Computed values

TASK predicts that monoclinic Zn₄STe₃ (Cm) has a hole mass (harmonic mean over directions) of 0.301 m_e.
r2SCAN meta-GGA predicts that K2NaInI4 (P2/m) has a hole mass (harmonic mean over directions) of 1.222 m_e.
TM predicts that Sr2AgP (R-3m) (remark: doubtful) has a hole mass (harmonic mean over directions) of 1.945 m_e.
r2SCAN meta-GGA gives monoclinic Pb₂Nb₂O₇ (C2/m) (remark: doubtful) a hole mass (harmonic mean over directions) of 0.972 m_e.
DFT (PBEsol) predicts that rhombohedral CsRb₂BiF₆ (R3) has a hole mass (harmonic mean over directions) of 2.891 m_e, a shear modulus (Hill average) of 8.95 GPa, a Young's modulus (Hill average) of 23.82 GPa, an elastic constant C11 of 43.18 GPa and an elastic constant C12 of 24.93 GPa.
MS2 predicts that rhombohedral K₃SbSe₃ (R3m) has a hole mass (harmonic mean over directions) of 1.117 m_e.
DFT-LDA gives Ca4SnPbTe6 (C2/m) a hole mass (harmonic mean over directions) of 0.177 m_e, a shear modulus (Hill average) of 27.44 GPa, a Young's modulus (Hill average) of 68.68 GPa, a highest zone-centre vibration of the computed cell of 203.7 cm⁻¹, a Poisson's ratio (Hill average) of 0.252 and a longitudinal speed of sound in a polycrystal of 3.836 km/s.
r2SCAN meta-GGA predicts that Cs2GaF5 (P4/mmm) has a hole mass (harmonic mean over directions) of 4.853 m_e.